Computed values

At the DFT-HSE06 level, the Fᵢ–Al_Si center in low quartz (SiO₂) (charge +1, spin 1/2, about C1 symmetry, nucleus: F with 1 O at 1.41 Å, part of the defect, 2.98 Å from the atom with the most spin) (remark: a lower, rearranged state exists; HSE06, which gave the structure, may spread the hole too far; in a test radical the isotropic part was over 25% off the all-electron value) shows a principal ¹⁹F hyperfine value (smallest in size) of -2.54 MHz, a principal ¹⁹F hyperfine value (middle in size) of -4.30 MHz, a principal ¹⁹F hyperfine value (largest in size) of -6.02 MHz and a core-polarization part of the isotropic ¹⁹F hyperfine coupling of 0.38 MHz.

According to DFT-HSE06, F_As in cubic GaAs (charge +1, spin 1/2, about Cs symmetry, nucleus: F with 2 Ga at 2.04 to 2.05 Å, part of the defect, 3.13 Å from the atom with the most spin) (remark: this charge is never the stable one; in a test radical the isotropic part was over 25% off the all-electron value) has a principal ¹⁹F hyperfine value (smallest in size) of 460 MHz, a principal ¹⁹F hyperfine value (middle in size) of 464 MHz, a principal ¹⁹F hyperfine value (largest in size) of 539 MHz and a core-polarization part of the isotropic ¹⁹F hyperfine coupling of -5.75 MHz.

According to DFT-HSE06, the Fᵢ–Fᵢ center in 4H-SiC (4H polytype, charge -1, spin 1/2, about Cs symmetry, nucleus: F with 1 Si at 1.70 Å, part of the defect, 2.21 Å from the atom with the most spin, mean of 2 alike) (remark: this charge is never the stable one; in a test radical the isotropic part was over 25% off the all-electron value) has a principal ¹⁹F hyperfine value (smallest in size) of 243 MHz, a principal ¹⁹F hyperfine value (middle in size) of 244 MHz, a principal ¹⁹F hyperfine value (largest in size) of 460 MHz and a core-polarization part of the isotropic ¹⁹F hyperfine coupling of -43.0 MHz.

According to DFT-HSE06, the F_O–C_O center in monoclinic HfO₂ (charge +2, spin 1/2, on the O site with 3 Hf at a mean 2.08 Å and the O site with 3 Hf at a mean 2.08 Å, about C1 symmetry, nucleus: F with 3 Hf at 2.15 to 2.25 Å, part of the defect, 2.74 Å from the atom with the most spin) (remark: in a test radical the isotropic part was over 25% off the all-electron value) has a principal ¹⁹F hyperfine value (smallest in size) of 51.9 MHz, a principal ¹⁹F hyperfine value (middle in size) of 52.5 MHz, a principal ¹⁹F hyperfine value (largest in size) of 103 MHz and a core-polarization part of the isotropic ¹⁹F hyperfine coupling of -9.41 MHz.

At the DFT-HSE06 level, the Hᵢ–Fᵢ center in c-In₂O₃ (charge +1, spin 1/2, about C1 symmetry, nucleus: F with 3 In at 2.14 to 2.40 Å and 1 O at 2.43 Å, part of the defect, 4.72 Å from the atom with the most spin) (remark: the defect's images may have set the spin's place; in a test radical the isotropic part was over 25% off the all-electron value) shows a principal ¹⁹F hyperfine value (smallest in size) of -32.1 MHz, a principal ¹⁹F hyperfine value (middle in size) of -33.4 MHz, a principal ¹⁹F hyperfine value (largest in size) of 109 MHz and a core-polarization part of the isotropic ¹⁹F hyperfine coupling of -31.8 MHz.

At the DFT-HSE06 level, a vacancy of Ga next to interstitial F in wurtzite GaN (P63mc) (charge -1, spin 1/2, about C1 symmetry, nucleus: F with 1 N at 1.44 Å, part of the defect, 2.51 Å from the atom with the most spin) (remark: in a test radical the isotropic part was over 25% off the all-electron value) shows a principal ¹⁹F hyperfine value (smallest in size) of 39.6 MHz, a principal ¹⁹F hyperfine value (middle in size) of 48.9 MHz, a principal ¹⁹F hyperfine value (largest in size) of 153 MHz and a core-polarization part of the isotropic ¹⁹F hyperfine coupling of -25.1 MHz.

At the DFT-HSE06 level, the Fᵢ–Zn_Si center in c-Si (charge 0, spin 1/2, about Cs symmetry, nucleus: F with 1 Si at 1.65 Å and 1 Zn at 2.07 Å, part of the defect, 2.89 Å from the atom with the most spin) (remark: in a test radical the isotropic part was over 25% off the all-electron value) shows a principal ¹⁹F hyperfine value (smallest in size) of 45.7 MHz, a principal ¹⁹F hyperfine value (middle in size) of 48.0 MHz, a principal ¹⁹F hyperfine value (largest in size) of 88.0 MHz and a core-polarization part of the isotropic ¹⁹F hyperfine coupling of -8.20 MHz.

According to DFT-HSE06, the V_N–F_O center in sinoite (Si₂N₂O) (charge -1, spin 1/2, about C1 symmetry, nucleus: F with 1 Si at 1.68 Å, part of the defect, 1.68 Å from the atom with the most spin) (remark: in a test radical the isotropic part was over 25% off the all-electron value) has a principal ¹⁹F hyperfine value (smallest in size) of 69.6 MHz, a principal ¹⁹F hyperfine value (middle in size) of 79.2 MHz, a principal ¹⁹F hyperfine value (largest in size) of 146 MHz and a core-polarization part of the isotropic ¹⁹F hyperfine coupling of -8.89 MHz.